First-principles data

r2SCAN shifted to the HSE06 gap gives Mg2ScTaN4 (space group P2/m) a n(589 nm) nearly ⊥ bc of 2.75, a principal index of refraction at λ = 589 nm with vibration direction 9° from c of 3.06 and a refractive index nb at 589 nm of 3.11. r2SCAN predicts that CaScZn2 (space group P4/mmm) has a ratio of absorption cross-section to particle volume for a small sphere suspended in water at wavelengths of 400 to 700 nm of 18 μm²/μm³ and a ratio of absorption cross-section to particle volume for a small sphere suspended in water at wavelengths of 700 to 1350 nm of 11 μm²/μm³.